Computed values

crystal, case, method, remark, log10 k_des(200 °C) in s⁻¹, log10 k_des(300 °C) in s⁻¹, log10 k_des(400 °C) in s⁻¹
"SiI3CH3/MoSi2(10-11) (hexagonal phase, Si termination)", -, detailed balance with unit sticking on optB88-vdW//rev-vdW-DF2, the same calculation in rev-vdW-DF2 missed its lab check on binding energies, 9.2, 10.6, 11.5
AlH(CH3)Br on the Al-terminated (110) surface of Al3Ta, -, detailed balance with unit sticking on optB88-vdW//rev-vdW-DF2, the same calculation in rev-vdW-DF2 missed its lab check on binding energies, -3.2, 0.4, 2.9
cyclo[C(CH3)CH2CH2CH2CH]* on Al/Sc-terminated Al3Sc(111), -, detailed balance with unit sticking on r2SCAN+rVV10//rev-vdW-DF2, the same calculation in rev-vdW-DF2 missed its lab check on binding energies, 10.0, 11.1, 11.9
CH3CH2CH3 on the Si-terminated (110) surface of Mo3Si, -, detailed balance with unit sticking on optB88-vdW//rev-vdW-DF2, the same calculation in rev-vdW-DF2 missed its lab check on binding energies, 11.0, 11.7, 12.1
atomic I adsorbed on Si-terminated IrSi(011) (axes b < a < c), -, detailed balance with unit sticking on r2SCAN+rVV10//rev-vdW-DF2, the same calculation in rev-vdW-DF2 missed its lab check on binding energies, -14.1, -9.2, -5.8
ZnCl2_ads on rhodium (111), -, detailed balance with unit sticking on rev-vdW-DF2, "this method missed its lab check on binding energies; some starts fell apart, so it may be short-lived", -3.7, -0.4, 1.9
Si2H6* on Si-terminated C54-TiSi2(111), -, detailed balance with unit sticking on rev-vdW-DF2, "this method missed its lab check on binding energies; some starts fell apart, so it may be short-lived", 10.1, 11.1, 11.8
SiH3F_ads on molybdenum (321), -, detailed balance with unit sticking on optB88-vdW//rev-vdW-DF2, "the same calculation in rev-vdW-DF2 missed its lab check on binding energies; some starts fell apart, so it may be short-lived", -6.0, -2.0, 0.7
Al(Me-amd)(C2H5)2 adsorbed on Al-terminated θ-CuAl2(001), "Me-amd: N,N'-dimethylacetamidinate", detailed balance with unit sticking on rev-vdW-DF2, this method missed its lab check on binding energies, 3.4, 6.6, 8.8
Al(CH3)ClF adsorbed on Al-terminated γ-TiAl(110), -, detailed balance with unit sticking on rev-vdW-DF2, this method missed its lab check on binding energies, -1.0, 2.2, 4.4
CH3OH adsorbed on Ir(111), -, detailed balance with unit sticking on rev-vdW-DF2, this method missed its lab check on binding energies, 9.6, 10.7, 11.4
SiCl3OH on Si-terminated tetragonal WSi2(112), -, detailed balance with unit sticking on rev-vdW-DF2, this method missed its lab check on binding energies, 11.7, 12.6, 13.1
CH3F on the Al-terminated (110) surface of Al3Ti, -, detailed balance with unit sticking on r2SCAN+rVV10//rev-vdW-DF2, the same calculation in rev-vdW-DF2 missed its lab check on binding energies, 11.9, 12.2, 12.4
AlClI2 adsorbed on Al/Co-terminated CoAl(110), -, detailed balance with unit sticking on optB88-vdW//rev-vdW-DF2, "the same calculation in rev-vdW-DF2 missed its lab check on binding energies; an adsorbate has partly split; some starts fell apart, so it may be short-lived", -17.0, -11.0, -6.8
tmeda adsorbed on Co/Si-terminated CoSi(100), tmeda: tetramethylethylenediamine, detailed balance with unit sticking on optB88-vdW//rev-vdW-DF2, the same calculation in rev-vdW-DF2 missed its lab check on binding energies, -1.5, 2.1, 4.7
CH3C(CH2)CH3 on the Si-terminated (110) surface of Mo5Si3, -, detailed balance with unit sticking on optB88-vdW//rev-vdW-DF2, the same calculation in rev-vdW-DF2 missed its lab check on binding energies, 3.9, 6.3, 7.9
surface-bound Al(N(CH3)2)3 on RuAl(100) with aluminum termination, -, detailed balance with unit sticking on RPBE//rev-vdW-DF2, the same calculation in rev-vdW-DF2 missed its lab check on binding energies, 8.4, 10.4, 11.7
Ni(CH2CHCH2)Cp adsorbed on Ni/Si-terminated NiSi(010) (axes b < a < c), -, detailed balance with unit sticking on optB88-vdW//rev-vdW-DF2, the same calculation in rev-vdW-DF2 missed its lab check on binding energies, -4.8, -0.8, 1.9
RuCl4* on Ru(0001), -, detailed balance with unit sticking on r2SCAN+rVV10//rev-vdW-DF2, "the same calculation in rev-vdW-DF2 missed its lab check on binding energies; may be bound too weakly, as this method favours another spin", -52.7, -40.4, -31.8
SiH(CH3)3_ads on cobalt (0001), -, detailed balance with unit sticking on optB88-vdW//rev-vdW-DF2, "the same calculation in rev-vdW-DF2 missed its lab check on binding energies; some starts fell apart, so it may be short-lived", 10.0, 10.8, 11.3
cyclo[C(CH2)CHCHCHCH] adsorbate on the Ni-terminated δ-Ni2Si(100) facet (axes b < a < c), -, detailed balance with unit sticking on r2SCAN+rVV10//rev-vdW-DF2, the same calculation in rev-vdW-DF2 missed its lab check on binding energies, -14.0, -8.4, -4.5
CoCp(CO)2 adsorbed on Si-terminated CoSi2(111), -, detailed balance with unit sticking on rev-vdW-DF2, this method missed its lab check on binding energies, 5.0, 7.3, 8.9
H2 adsorbed at the Ru/Si-terminated (110) face of CsCl-type RuSi, -, detailed balance with unit sticking on optB88-vdW//rev-vdW-DF2, the same calculation in rev-vdW-DF2 missed its lab check on binding energies, 12.5, 12.8, 13.1
cyclo[CH(SiI3)CHCHCHCH]/TaSi2(10-12) adsorption system (Si-terminated surface), -, detailed balance with unit sticking on r2SCAN+rVV10//rev-vdW-DF2, the same calculation in rev-vdW-DF2 missed its lab check on binding energies, 3.0, 5.9, 8.0
CpH adsorbed on Si-terminated TiSi(210) (axes b < c < a), -, detailed balance with unit sticking on rev-vdW-DF2, this method missed its lab check on binding energies, 7.9, 9.6, 10.8
NH3 adsorbed on N/Ti-terminated TiN(100), -, detailed balance with unit sticking on r2SCAN+rVV10//rev-vdW-DF2, the same calculation in rev-vdW-DF2 missed its lab check on binding energies, 6.2, 7.7, 8.8
cyclo[CH(SiCl3)CHCHCHCH] adsorbed on Si-terminated ZrSi2(021) (axes c < a < b), -, detailed balance with unit sticking on rev-vdW-DF2, this method missed its lab check on binding energies, 3.8, 6.5, 8.3
NiI2 on the Si-terminated (111) surface of NiSi2, -, detailed balance with unit sticking on RPBE//rev-vdW-DF2, the same calculation in rev-vdW-DF2 missed its lab check on binding energies, -7.5, -3.2, -0.2
CF2O_ads on tungsten (110), -, detailed balance with unit sticking on optB88-vdW//rev-vdW-DF2, "the same calculation in rev-vdW-DF2 missed its lab check on binding energies; some starts fell apart, so it may be short-lived", 2.5, 5.0, 6.7